Computed values

[SevenNet-l3i5 (machine-learned potential)] Ti3NbMoSi3 (P4mm): formation enthalpy = -0.36 eV per atom
[rev-vdW-DF2] BaCa (Pmmn) (remark: doubtful: it includes the strain energy of another functional's geometry): formation enthalpy = 0.03 eV per atom
[HSE] Cu2 Mg1 Pt1 (#123) (remark: doubtful: it includes the strain energy of another functional's geometry): formation enthalpy = -0.45 eV per atom
[PET-MAD-S 1.6 (machine-learned potential)] Ti1 Zn1 Zr2 (#123) (remark: doubtful: it relaxed to a cell whose proportions differ from the given one's by over 8%): formation enthalpy = -0.12 eV per atom
[GGA-PBEsol] Ca2 Cu1 N1 Sr1 (#123): formation enthalpy = -0.36 eV per atom
[RPA@r²SCAN] B2 Nb1 Re1 (#38): formation enthalpy = -0.48 eV per atom
[SevenNet-0 (machine-learned potential)] Mo3 Ta1 Ti2 (#10): formation enthalpy = -0.24 eV per atom
[WC] Al1 Fe4 Ga1 Zr4 (#12): formation enthalpy = -0.33 eV per atom
[DFT-LDA] Cu1 Hf3 N4 (#221): formation enthalpy = -1.66 eV per atom
[r²SCAN] Ag1 Cu1 O2 (#47): formation enthalpy = -0.48 eV per atom
[r²SCAN] Hf2 La1 Na1 O6 (#146): formation enthalpy = -3.51 eV per atom
[HSE] Al3 Cu2 Ga1 (#115): formation enthalpy = -0.15 eV per atom